Computed values

According to PBE, Zn substituting for Ga in GaAl3In2N6 in P3m1 (1 in 4) has a ΔE_sub of 2.02 eV.

According to r2SCAN+rVV10, a (001)-oriented cubic B12Sc surface (3.7 Å film) has an E_vac − EF of 6.03 eV.

According to PBE, the B_N defect in NSr2 in R-3m, No. 166 (25% B) has a N(E) within ~0.4 eV of EF of 0.680 states/eV per atom.

At the PET-OMat-S (machine-learned potential) level, the (100) surface of beta-GaAlO3 in C2/m (17.7 Å film) shows a γ_surf of 0.64 J m-2.

According to AM05, a (11-20)-oriented MnNiTe2 surface in R-3m, No. 166 (5.7 Å film) has an E_vac − EF of 3.84 eV.

At the PBE level, a (101)-oriented gamma-CuTi surface (8.3 Å film) shows a N(E) within ~0.2 eV of EF of 1.032 states/eV per atom.

According to LDA, the (111) surface of Al3Zn in Pm-3m (7.0 Å film) (remark: doubtful: it includes the strain energy of another functional's geometry) has a γ_surf of 0.90 J m-2.

At the PBEsol level, the Li_i^{0} defect in C2PbSi in P3m1, No. 156 (36-atom cell, from the pure elements) shows a formation energy E_f of 0.69 eV.

At the BLYP level, the (010) surface of TiPdSi2 in P21/m (5.3 Å film) (remark: doubtful: it includes the strain energy of another functional's geometry) shows a γ_surf of 0.86 J m-2.

According to PBE+D3(BJ), the Vac_Sb^{0} defect in Al8AsP4Sb3 in R3m, No. 160 (32-atom cell) has a computed energy separation between the highest filled and lowest empty states of 0.000 eV.

According to revPBE+D3(BJ), the Se_Ga^{0} defect (site 1 of 2) in 3R-GaSe (under +2% of biaxial strain in the (0001) plane, 28-atom cell, Se-rich) (remark: doubtful: it includes the strain energy of another functional's geometry) has a formation energy E_f of 1.35 eV.

According to r2SCAN0, the (110) surface of zinc-blende AlP in F-43m (15.5 Å film) has a valence band maximum below the vacuum level of 6.79 eV.

At the HSE06 level, a (11-20)-oriented HgSSeZn surface in P3m1, No. 156 (4.1 Å film) shows a computed bandgap energy of 2.99 eV.

According to HSE06, the (100) surface of Na3LiAgCl3Br2 in Imm2 (6.0 Å film) has a computed minimum direct band gap of 2.955 eV.

According to r2SCAN+rVV10, TiVMo2O8 in P-1 has a magnetization M of 0.37 μB per atom.

At the PBE level, Ce2Cu5Ni5 in Amm2, No. 38 shows a density of 8.501 g cm⁻³, a mean nearest-neighbour (NN) spacing of 2.531 Å, a length of lattice vector a of 8.147 Å, a b of 4.950 Å, a unit cell dimension c of 8.636 Å and an average distance between Ce and its 18 nearest neighbours of 3.098 Å.

At the PBEsol level, C3MoTa2 in C2/m, No. 12 shows a formation energy per atom of -0.42 eV/atom.

According to PBEsol, the Vac_Pb^{0} defect (site 2 of 2) in Ca3La3Pb2 in R-3m, No. 166 (32-atom cell) has a N(E) within ~0.4 eV of EF of 0.967 states/eV per atom.

At the r2SCAN level, Bi substituting for Mo in a sheet of WMoS4 (16.7% Bi) shows an E_vac − EF of 5.62 eV.

At the LDA level, the B_Ga^{0} defect (site 1 of 2) in BGa2P3 in Cc, No. 9 (36-atom cell) shows a mean outward relaxation of the nearest neighbours around the defect of -0.252 Å and a maximum atomic displacement in the host lattice of 0.261 Å.

According to rev-vdW-DF2, a two-dimensional crystal of ClInMnP in R3m, No. 160 (2 layers) (remark: doubtful) has an E_vac − EF of 5.15 eV.

At the r2SCAN level, the Bi_Re defect in BaO3Re in Pm-3m, No. 221 (14.3% Bi) shows a N(E) within ~0.4 eV of EF of 0.453 states/eV per atom.

According to PBE0, AlGaInO6Sc in R3, No. 146 (remark: doubtful: it includes the strain energy of another functional's geometry) has a ΔE_mix vs. R3 InGa2AlO6 and R3 InSc2AlO6 of 0.670 meV atom⁻¹.

According to rVV10, NiPtSi2 in Pmc21, No. 26 (remark: doubtful: it includes the strain energy of another functional's geometry) has a formation energy per atom of -0.47 eV/atom.